First-principles data

formula; symmetry; system; method; result
Mg4IrPtAl2; P-6m2; +1% biaxial strain in the (0001) plane; SCAN+rVV10; "electronic density of states near the Fermi level (within about 0.2 eV) 0.456 states/eV per atom; mean in-plane stress σ_∥ (positive = tensile) 2.259 GPa"
Sn6PdSe2 (tin palladium selenide); P-62m; -; N12; electronic density of states near the Fermi level (within about 0.2 eV) 0.448 states/eV per atom
CsRhS2 (cesium rhodium sulfide); R-3m; -; LDA; computed bandgap 0.9 eV
C6H4Br2O2S; Pc; biaxial ε_∥ = -1%, (001) plane; DD-r2SCANH; computed bandgap 5.5 eV